AgH2PO4 (Fdd2) by HSE06 → calculated density 3.896 g/cc, mean nearest-neighbor separation 1.401 Å, a 10.28 Å, unit cell dimension b 10.39 Å, unit-cell parameter c 6.534 Å, average of the 8 shortest interatomic distances from the Ag site 2.705 Å